Be_Ta substitutional defect in amorphous Ta4N, unweighted average over sites; RPBE on r2SCAN geometries (remark: not checked against measurements; a learned potential made the glass; some hops differ from the host atom's; sites were chosen for an easy hop of the host's atom); solute–vacancy binding energy for an adjacent Ta vacancy (positive = attraction) -0.17 eV; activation energy of the vacancy hop relative to that of Ta itself (difference in barriers minus vacancy binding) 0.10 eV